DFT results

Compound, Symmetry, Theory, Largest sphere-integrated spin magnetic moment [Bohr magnetons]
Sc3Zr2Zn, "P4/mmm, no. 123", r²SCAN, 0.36
Ba2Co2As2N, "P-1, no. 2", r²SCAN, 1.45